Computed values

At the DD-RSH-CAM level, a cobalt interstitial defect in tungstenite (tungsten disulphide) (space group P6₃/mmc) shows a distance from the Co atom to its nearest neighbour, S (charge +2) of 2.21 Å, a distance from the Co atom to its nearest neighbour, S (charge +1) of 2.18 Å and a distance from the Co atom to its nearest neighbour, S (charge 0) of 2.18 Å.